First-principles data

According to r2SCAN, SrBe$_{2}$BO$_{4}$F (P31c) has a rigidity modulus of 112 GPa and an elastic modulus of 275 GPa. At the r2SCAN level, CaSc$_{3}$SiAs (P4/nmm) shows a rigidity modulus of 46 GPa and an elastic modulus of 112 GPa. At the r2SCAN level, NbV$_{2}$O$_{6}$ (P4$_{2}$/mnm) shows a rigidity modulus of 109 GPa and an elastic modulus of 283 GPa. According to r2SCAN, Y32RhBi15Sb16 (Pm-3m) has a rigidity modulus of 38 GPa and an elastic modulus of 95 GPa. According to r2SCAN, Nb$_{2}$WRe$_{5}$N$_{12}$ (P321) has a rigidity modulus of 150 GPa and an elastic modulus of 375 GPa. At the r2SCAN level, Hf$_{2}$Hg$_{2}$N (P$\bar{3}$m1) shows a rigidity modulus of 65 GPa and an elastic modulus of 167 GPa. According to r2SCAN, ZrTa$_{2}$ (I4/mmm) has a rigidity modulus of 51 GPa and an elastic modulus of 136 GPa. At the r2SCAN+rVV10 level, La$_{6}$As$_{2}$Te$_{3}$Se (C2/m) shows a rigidity modulus of 36 GPa and an elastic modulus of 91 GPa. According to r2SCAN, Ti$_{30}$Nb$_{6}$WN$_{39}$ (P$\bar{3}$1m) has a rigidity modulus of 190 GPa and an elastic modulus of 467 GPa. At the r2SCAN+rVV10 level, AsS$_{3}$ (I2$_{1}$3) shows a rigidity modulus of 9 GPa and an elastic modulus of 23 GPa. According to r2SCAN+U, Mg2HfV2O6 (Pnma) has a rigidity modulus of 95 GPa and an elastic modulus of 237 GPa. According to r2SCAN, Cu2CdZrO4 (P2/c) has a rigidity modulus of 29 GPa and an elastic modulus of 81 GPa. According to r2SCAN+rVV10, ilmenite-type LiAsO$_{3}$ has a rigidity modulus of 58 GPa and an elastic modulus of 148 GPa. At the r2SCAN level, BiAsO$_{4}$ (I4$_{1}$/a) shows a rigidity modulus of 43 GPa and an elastic modulus of 117 GPa. According to r2SCAN+rVV10, Sn$_{3}$GeS$_{8}$ (P$\bar{3}$m1) has a rigidity modulus of 23 GPa and an elastic modulus of 58 GPa. According to r2SCAN, SrCa2CdS4 (Cmmm) has a rigidity modulus of 35 GPa and an elastic modulus of 88 GPa.